Compound  Case  Theory  Remark  Surface work function in the presence of the adsorbate [eV]
bare Mo(110)  intact adsorbed W(CO)6, coverage 0.89 per nm²  r2SCAN on r2SCAN+rVV10 geometries  partly dissociated, with a bond stretched by over 18%  5.02
bare Ir(111) surface  intact adsorbed TiCl4, at a coverage of 0.98/nm²  r2SCAN on r2SCAN+rVV10 geometries  -  5.67
Ru(0001), with a full layer of H in fcc hollows  reacted C2H2 (turned into C2H3 (with H from the slab, on Ru)), coverage 0.99 per nm²  r2SCAN on r2SCAN+rVV10 geometries  other products may be lower  4.55
clean TiN(100)  intact adsorbed NF3, at a coverage of 0.86/nm²  r2SCAN on r2SCAN+rVV10 geometries  at best metastable, as a reacted form is lower  2.74